Within MACE-MPA-0 (machine-learned potential), NaLiMgZrSe4 (space group P2/m) is found to have a bulk modulus B0 of 43 GPa. V2CuGa (space group P2_1/m) was studied in r2SCAN+D3(BJ), where its formation energy equals -0.1 eV/atom. Pt substituting for Au in AuPO4 (space group C2/c) (1 in 6) was studied in r²SCAN (remark: doubtful), where its theoretical widest gap in the density of states around EF equals 1.143 eV. A Ru substitutional on Ir (RuIr) (11-fold site) in Mg2Ta2Ir3 (space group R-3m) (substituted fraction x = 1/12) was studied in PET-MAD-S 1.6 (machine-learned potential), where its energy of substitution equals 0.8 eV. A 2D slab of Hf2SnS5Se (space group Cm) (layer number N = 1) was studied in rVV10, where its cleaving energy equals 0.3 J/m2. VIr8 (space group I4/mmm) was studied in GGA-PBEsol, where its softest optical mode frequency at q = 0 (negative if unstable) equals 113.5 cm-1. The (100) surface of Sr2CuOsO6 (space group I4/m) (5.3 Å film) was studied in GGA-PBEsol, where its largest on-site spin moment equals 0.370 μB. Within rVV10, a P substitutional on S (PS) in SnS (space group P2_1/m) (substituted fraction x = 1/16) is found to have an energy of substitution of 1.9 eV. A Hg substitutional on Zn (HgZn) in Mg2ZnO3 (space group P4_2/mmc) (substituted fraction x = 1/8) was studied in SCAN0, where its theoretical widest gap in the density of states around EF equals 4.233 eV and its theoretical electronic gap between occupied and empty levels equals 4.233 eV. Neutral In on the As site (InAs) (site 2 of 4) in ordered In0.25Ga0.75As (space group P3m1) (periodic cell with 32 atoms) was studied in GGA-PBEsol, where its theoretical electronic gap between occupied and empty levels equals 0.000 eV. Ba6Sc3AlO12 (space group Amm2) was studied in rigid-ion Morse (force field), where its bulk modulus B0 equals 97 GPa. Within DFT-LDA, LuCo2Ge2 (space group I4/mmm) is found to have a DOS within ~0.2 eV of EF of 0.637 states/eV per atom. Within HSE, Ca4Ag2ZnGa (space group R-3m) (remark: doubtful: it includes the strain energy of another functional's geometry) is found to have a formation energy of -0.3 eV/atom. Within GGA-PBEsol, the (001) surface of MgV5Ru6 (space group Immm) (18.9 Å film) is found to have a vacuum work function of 4.9 eV. Sr2Ni3RuGe4 (space group C222) was studied in HSEsol, where its theoretical VBM–CBM gap equals 0.0 eV. Within PET-OMat-S (machine-learned potential), a (010)-oriented surface of LaCoC (space group P2_1/c) (film 9.3 angstroms in thickness) is found to have an E_surf of 1.1 J/m2.